Computed values

1. tetragonal N1 Ti2 [P4<sub>2</sub>/mnm, No. 136], O trapped at a vacancy of Ti, O with 5 Ti and 2 N neighbors: r2SCAN shortest O-Ti distance 1.99 Å, shortest O-N distance 2.54 Å, distance of O from the nearest ideal Ti site (a vacated one) 1.75 Å